Computed values

| formula | symmetry | case | functional | remark | work function φ [eV] |
|---|---|---|---|---|---|
| BaPt2Zn4 | - | (100) film, about 8 Å thick (on the ordered crystal's own axes), with Mg for the outermost Zn | HSEsol | - | 3.48 |
| Ta3V2C5 | - | (100)-oriented film, film thickness ~9 Å, {211}-oriented with respect to the parent cubic axes | PBEsol | - | 4.23 |
| Ti4AuInC2 | P-6m2 | (11-20) surface plane, 7.7 Å thick film | HSE06 | - | 3.45 |
| Sc3NiZn2 | Cmmm | (1 0 0) surface plane, 11.6 Å thick film | HSE06 | - | 3.62 |
| Hf2NiCu3Al2 | P3m1 | (11-20) surface plane, 4.1 Å thick film | PBEsol | - | 4.37 |
| GdCr2Si2 | I4/mmm | (1 0 0) surface plane, 3.8 Å thick film | r2SCAN | doubtful | 3.91 |
| CaPdGa2Ge | I4mm | (1 0 0) surface plane, 6.2 Å thick film | PBEsol | - | 4.03 |
| Ba3SrPt3 | R-3 | (0001) surface plane, 12.0 Å thick film | LDA | - | 2.31 |
| HfTiSi | - | (101)-oriented film, thickness: approx. 10 Å, indexing: ordered cell, substitution: Zr for outermost Ti | HSE06 | - | 3.19 |
| Ba2LaRhO6 | Fm-3m | (1 1 0) surface plane, 12.0 Å thick film | PBEsol | - | 3.96 |
| TaMo5 | P-3m1 | (11-20) surface plane, 6.7 Å thick film | PBEsol | - | 4.79 |
| La5RuTe4 | - | (001)-oriented film, thickness: approx. 10 Å, indexing: ordered cell, substitution: Ir for outermost Ru | r2SCAN | - | 3.09 |
| VRh5 | - | (010)-oriented film, thickness ≈ 11 Å | TM | - | 4.76 |
| La3Y2Au3 | - | (001)-oriented film, ≈11-Å-thick layer, indices in the ordered crystal's lattice basis | PBEsol | - | 2.93 |
| V2CSn MAX phase | - | (11-20) surface plane, 4.6 Å thick film | rev-vdW-DF2 | - | 4.10 |
| WReS4 | Pmmn | sheet, 3 layers | rVV10 | - | 4.51 |
| Ni8Sb | I4/mmm | (1 0 0) surface plane, 11.3 Å thick film | PBEsol | - | 4.66 |
| Eu2PBr | R-3m | (11-20) surface plane, 6.3 Å thick film | PBEsol | - | 2.75 |
| LaCoPdP2 | - | (110)-oriented film, ~8 Å thick ({100} of the parent tetragonal lattice) | r2SCAN | - | 3.95 |
| CaPtAl | - | (10-10)-oriented film, ≈12-Å-thick layer, indices in the ordered crystal's lattice basis | LDA | - | 2.25 |
| YRh2PdGa4 | R-3m | (11-20) surface plane, 6.3 Å thick film | HSE06 | - | 4.32 |
| Ba2AuCu | R3m | (11-20) surface plane, 6.8 Å thick film | LDA | - | 1.90 |
| elemental iron | - | (0001)-oriented film, approx. thickness 8 Å, In instead of the outermost Fe | MS0 | doubtful | 2.89 |
| MoPt3Pd3 | - | (0001)-oriented film, thickness: approx. 9 Å, indexing: ordered cell, substitution: Cu for outermost Pd | HSE06 | - | 4.86 |
| PtZnIn | F-43m | (1 1 0) surface plane, 10.9 Å thick film | HSE06 | - | 4.27 |
| Sc5RuPd4 | P4/mmm | (110) surface, 9.1 Å film | BEEF-vdW | - | 3.90 |
| IrPdSi2 | P21/m | (110) surface, 8.8 Å film | r2SCAN | - | 4.76 |
| V11Mo | Immm | (0 0 1) surface plane, 19.0 Å thick film | r2SCAN | - | 4.88 |
| Ca2Ag3In2 | C2/m | (001) surface, 13.1 Å film | PBEsol | - | 3.94 |
| LaCu2SnSb | - | (110)-oriented film, ~9 Å thick ({100} of the parent tetragonal lattice) | optPBE-vdW | - | 4.02 |
| CoPd2 | Immm | (0 0 1) surface plane, 4.0 Å thick film | PBEsol+SOC | - | 4.71 |
| SrIr2Ge2 | I4/mmm | (1 0 0) surface plane, 6.3 Å thick film | r2SCAN | - | 3.90 |